[r2SCAN on HSE06 geometries] rutile SnO2 in P42/mnm, Cu on Sn's site, charge 0, spin 3/2, about C2v symmetry, nucleus: Sn with 6 O at 2.05 to 2.09 Å, 3.15 Å from the atom with the most spin, mean of 2 alike (remark: the ground state is unsure; the isotropic part lacks core polarization): isotropic ¹¹⁹Sn hyperfine coupling a = 78.7 MHz, axial ¹¹⁹Sn hyperfine coupling b (A∥ = a + 2b) = -1.15 MHz